DFT results

A Zn atom (bonded to 5 O; 3.91 Å from the defect) at an O vacancy holding two H (charge +2; as one H on metal and a hydroxyl; the missing O was bonded to 1 Ga and 3 Zn; nearest metals Ga at 1.7 Å, Zn at 2.3 Å, Zn at 2.8 Å, Zn at 3.0 Å and Zn at 3.4 Å) in amorphous Ga-Zn oxide (Ga:Zn = 1:2) was studied in r2SCAN (remark: such values missed their lab check; a learned potential made the glass), where its quadrupole coupling C_Q of ⁶⁷Zn equals -23.1 MHz and its field-gradient asymmetry η equals 0.36.
A Zn atom (neighbours O at 1.93, 1.95 and 2.06 Å; H at 1.61 Å; nearest metal Zn at 2.58 Å; 1.61 Å from the defect) at an O vacancy holding two H (charge 0; as two H on metals; the missing O was bonded to 2 Ga and 1 Zn; nearest metals Ga at 1.7 Å, Ga at 2.9 Å, Ga at 3.1 Å, Zn at 3.6 Å and Ga at 3.7 Å) in amorphous oxide of Ga and Zn in the atomic ratio 1:1 was studied in r2SCAN (remark: such values missed their lab check; a learned potential made the glass; includes a lasting rearrangement of the glass), where its quadrupole coupling C_Q of ⁶⁷Zn equals 20.9 MHz and its field-gradient asymmetry η equals 0.41.
A Zn atom (bonded to 4 O; 3.60 Å from the defect) at interstitial H (charge +1; as a hydroxyl; nearest metals Zn at 2.4 Å, Zn at 2.5 Å, In at 2.6 Å, In at 2.7 Å and In at 2.7 Å) in amorphous In-Zn oxide (In:Zn = 1:3) was studied in HSE06 on r2SCAN geometries (remark: such values missed their lab check; a learned potential made the glass), where its quadrupole coupling C_Q of ⁶⁷Zn equals 20.3 MHz.
Within r2SCAN, a Zn atom (neighbours O at 1.95, 1.95 and 2.02 Å; H at 1.68 Å; nearest metal Zn at 3.02 Å; 1.68 Å from the defect) at an O vacancy holding two H (charge 0; as two H on metals; the missing O was bonded to 2 In and 2 Zn; nearest metals Zn at 1.9 Å, In at 2.2 Å, In at 2.5 Å, Zn at 2.7 Å and Zn at 3.6 Å) in amorphous In-Zn oxide (In:Zn = 1:5) (remark: such values missed their lab check; a learned potential made the glass; the sign means little, as η is near 1) is found to have a quadrupole coupling C_Q of ⁶⁷Zn of 11.3 MHz and a field-gradient asymmetry η of 0.95.
Within HSE06 on r2SCAN geometries, a Zn atom (bonded to 4 O; 3.09 Å from the defect) at an O vacancy (charge +2; the missing O was bonded to 2 In and 2 Zn; nearest metals In at 2.3 Å, In at 2.6 Å, Zn at 2.7 Å, Zn at 3.0 Å and Zn at 3.1 Å) in amorphous In-Ga-Zn oxide (In:Ga:Zn = 2:1:3) (remark: such values missed their lab check; a learned potential made the glass) is found to have a quadrupole coupling C_Q of ⁶⁷Zn of 16.9 MHz.
Within LAK on r2SCAN geometries, a Zn atom (bonded to 5 O; to 4 O without the defect; 2.53 Å from the defect) at interstitial H (charge -1; as a hydroxyl; nearest metals Ga at 2.5 Å, Zn at 2.5 Å, Zn at 2.5 Å, Ga at 3.0 Å and Ga at 3.0 Å) in amorphous oxide of Ga and Zn in the atomic ratio 2:1 (remark: such values missed their lab check; a learned potential made the glass; metals trap two of the electrons; includes a lasting rearrangement of the glass) is found to have a quadrupole coupling C_Q of ⁶⁷Zn of 15.5 MHz.
Within LAK on r2SCAN geometries, a Zn atom (bonded to 4 O; 2.75 Å from the defect) at interstitial H (charge +1; as a hydroxyl; nearest metals Zn at 2.3 Å, Zn at 2.5 Å, Zn at 2.5 Å, Zn at 2.6 Å and Zn at 2.7 Å) in amorphous oxide of Ga and Zn in the atomic ratio 1:5 (remark: such values missed their lab check; a learned potential made the glass) is found to have a quadrupole coupling C_Q of ⁶⁷Zn of 24.2 MHz.
Within HSE06 on r2SCAN geometries, a Zn atom (bonded to 4 O at 1.92 to 2.02 Å) in amorphous oxide of In and Zn in the atomic ratio 1:2 (undefected host, quenched structure no. 6) (remark: such values missed their lab check; a learned potential made the glass) is found to have a quadrupole coupling C_Q of ⁶⁷Zn of -16.2 MHz.
A Zn atom (bonded to 4 O; 3.82 Å from the defect) at an O vacancy holding one H (charge +1; as H on metal; the missing O was bonded to 2 In and 2 Zn; nearest metals Zn at 2.0 Å, In at 2.1 Å, In at 2.1 Å, Ga at 3.7 Å and Ga at 3.7 Å) in amorphous phase of In-Ga-Zn-O with 5:1:6 cation stoichiometry was studied in LAK on r2SCAN geometries (remark: such values missed their lab check; a learned potential made the glass; includes a lasting rearrangement of the glass), where its quadrupole coupling C_Q of ⁶⁷Zn equals 19.2 MHz.
Within HSE06 on r2SCAN geometries, a Zn atom (bonded to 4 O; 2.67 Å from the defect) at an O vacancy holding two H (charge +2; as one H on metal and a hydroxyl; the missing O was bonded to 2 In and 1 Zn; nearest metals In at 1.8 Å, Zn at 2.5 Å, Zn at 2.7 Å, In at 2.8 Å and Zn at 3.2 Å) in amorphous In-Ga-Zn oxide (In:Ga:Zn = 2:1:2) (remark: such values missed their lab check; a learned potential made the glass; the structure isn't a minimum in HSE06; includes a lasting rearrangement of the glass) is found to have a quadrupole coupling C_Q of ⁶⁷Zn of -19.2 MHz.